Simulation summary

r²SCAN+U predicts that Bi4FeAl7O18 [P2, #3] has a bulk/shear modulus ratio of 1.58, a longitudinal sound velocity of 5.88 km/s, a transverse sound velocity of 3.44 km/s, an average sound velocity of 3.82 km/s, a TD of 494 K and a glass limit of κ_lat of 1.3 W m⁻¹ K⁻¹.
r²SCAN+U predicts that Sr5La3Mn4W4O24 [P1, #1] has a net magnetic moment μ of 0.42 μ_B/atom.
DFT (r2SCAN) gives Sc3CrAl3Si2 [P-62m, #189] a ⟨q_Bader⟩(Sc) of 1.48 e, a ⟨q_Bader⟩(Cr) of -1.34 e, a ⟨q_Bader⟩(Al) of 0.65 e and a ⟨q_Bader⟩(Si) of -2.52 e.
DFT (r2SCAN) predicts that RaGa2O4 [P6322] has an electron density-of-states effective mass of 0.34 m_e, a conduction band effective density of states Nc at 300 K of 5e+18 per cm³, a ΔE to next CB of 1.86 eV, an effective mass of holes of 7.9 m_e, a density of states effective mass of holes of 12 m_e and an effective density of states for holes at T = 300 K of 1.1e+21 per cm³.